| Compound | Space group | System | Method | Result |
|---|---|---|---|---|
| A15 Mo3Ir | - | +1% [111] uniaxial strain | DFT-PBEsol | frequency of the lowest Γ-point optical mode (negative values denote imaginary frequencies) 87.11 1/cm |
| VInSbF6 | P3 | - | DFT-PBEsol | frequency of the lowest Γ-point optical mode (negative values denote imaginary frequencies) 68.72 1/cm |
| HgZn4Te5 | I-4m2 | +1.2% shear strain between [100] and [001] | DFT-HSE06 | frequency of the lowest Γ-point optical mode (negative values denote imaginary frequencies) 27.81 1/cm |
| In2GaN3 | P-3m1 | +1% biaxial strain parallel to (0001) | DFT-PBEsol | frequency of the lowest Γ-point optical mode (negative values denote imaginary frequencies) 94.42 1/cm |
| Hg8Se3Te5 | P3m1 | - | DFT-r2SCAN | frequency of the lowest Γ-point optical mode (negative values denote imaginary frequencies) 11.70 1/cm |
| CsSnO6I | P312 | - | PBE0+SOC | frequency of the lowest Γ-point optical mode (negative values denote imaginary frequencies) 50.96 1/cm |
| Ti5W4 | P-3m1 | - | PET-MAD-S 1.6 (machine-learned potential) | frequency of the lowest Γ-point optical mode (negative values denote imaginary frequencies) 47.54 1/cm |
| inverse spinel Zn2SnO4 | Imma | - | DFT-r2SCAN | frequency of the lowest Γ-point optical mode (negative values denote imaginary frequencies) 77.02 1/cm; directionally averaged lattice thermal conductivity κL at room temperature 13.10 W/(m K); average lattice thermal conductivity of the isotopically pure crystal at room temperature 13.36 W/(m K) |
| IrAu3 | Pm-3m | - | DFT-PBEsol | frequency of the lowest Γ-point optical mode (negative values denote imaginary frequencies) 98.32 1/cm; λep 0.333; electron MFP at room temperature 7.196 nm |
| BaCdPt2In | F222 | - | SevenNet-l3i5 (machine-learned potential) | frequency of the lowest Γ-point optical mode (negative values denote imaginary frequencies) 55.80 1/cm |
| PdCuSc2 | Fm-3m | - | DFT (LDA) | frequency of the lowest Γ-point optical mode (negative values denote imaginary frequencies) 81.09 1/cm |
| Cr2Mn3Al | P4/mmm | -1.5% biaxial strain in the (001) plane | MACE-MPA-0 (machine-learned potential) | frequency of the lowest Γ-point optical mode (negative values denote imaginary frequencies) 124.5 1/cm |
| stannite Cu2ZnGeSe4 | - | +1% biaxial strain parallel to (001) | DFT-PBEsol | frequency of the lowest Γ-point optical mode (negative values denote imaginary frequencies) 59.53 1/cm |
| Be4Se3O | Amm2 | - | DFT-r2SCAN | frequency of the lowest Γ-point optical mode (negative values denote imaginary frequencies) -388.3 1/cm; average electronic part of the relative permittivity 5.211; long-wavelength index of refraction (isotropic average) 2.283 |
| Lu2Pd2PBiO2 | P4mm | keeping the La2Pd2PBiO2 lattice | DFT-r2SCAN | frequency of the lowest Γ-point optical mode (negative values denote imaginary frequencies) 18.56 1/cm |
| Ti4S2Se5Te | P3m1 | - | rVV10 | frequency of the lowest Γ-point optical mode (negative values denote imaginary frequencies) 19.33 1/cm |